Computed values

CuZnScO₃ (P3m1); r2SCAN+D3(BJ); electron band mass: 0.28 m_0
Cu3Au-type PtCu₃, [110] axis strained uniaxially by -1.5%; r2SCAN+SOC; D(E) averaged from about 0.2 eV below to about 0.2 eV above E_F: 0.460 states/eV per atom
Ni3Cu7 (C2/m); EAM (force field); volume: 11.6 A^3/atom
Nb₄InGaC₂ (P6̄m2), -0.8% (0001) biaxial strain; r2SCAN; volume: 15.0 A^3/atom
LaMn₂SiN (Cmcm); MS1; theoretical E_gap: 0.00 eV
wurtzite-kesterite Ag₂ZnSiS₄, [010] axis strained uniaxially by +1.5%; PET-OMAD-S (machine-learned potential); strain energy: 0.820 meV per atom; uniaxial stress (+ tensile, − compressive): 0.863 GPa
La₂Ru₃CoPb₄ (P4̄m2); HSE06; theoretical E_gap: 0.00 eV
ScTa₅ (C2/m); LDA; D(E) averaged from about 0.2 eV below to about 0.2 eV above E_F: 1.367 states/eV per atom